Computed values

When tmeda adsorbed on Al/Ni-terminated NiAl(110) (tmeda: tetramethylethylenediamine) is calculated with RPBE//rev-vdW-DF2 (remark: the same calculation in rev-vdW-DF2 missed its lab check), the adsorption energy (negative if bound) is 0.15 eV and the formation energy (against CH4(g), NH3(g) and H2(g)) is 7.31 eV. When polar orthorhombic (Pca21) Hf0.5Zr0.5O2 with La on 6.25% of the cation sites and compensating vacancies on 1.56% of the O sites ((001) film at +3% biaxial strain, one quasi-random Hf15Zr15La2O63 cell) is calculated with r²SCAN+rVV10, the density is 7.755 g/cm³ and the effective polar phonon frequency is 261 cm-1.